Calculated properties

ordered Ba0.5Sr0.5MnO3 in P4/mmm, on the lattice of BaSrTa2O6 by DFT-PBE -> magnetic moment 0.67 Bohr magnetons per atom
LaCrTeO6 in P312 by DFT-r2SCAN -> mass density 5.717 g/cm^3, mean nearest-neighbour (NN) spacing 1.993 Å
YLuO3 in P-3m1 by DFT-PBEsol -> a 3.584 Å, c-axis length 11.42 Å, mass density 8.155 g/cm^3, mean nearest-neighbour (NN) spacing 2.225 Å, shortest Lu nearest-neighbour distance 2.144 Å, distance from Lu to its farthest first-shell neighbor 2.490 Å
germanium(IV) oxide (GeO2) in P6422 by DFT-r2SCAN -> mass density 3.546 g/cm^3, mean nearest-neighbour (NN) spacing 1.728 Å, a 5.369 Å, c-axis length 5.889 Å, avg. NN distance at the Ge site (4 neighbors) 1.728 Å [measured: GeO2 (tetragonal, P42/mnm): density 6.239 g/cm³ (298 K)]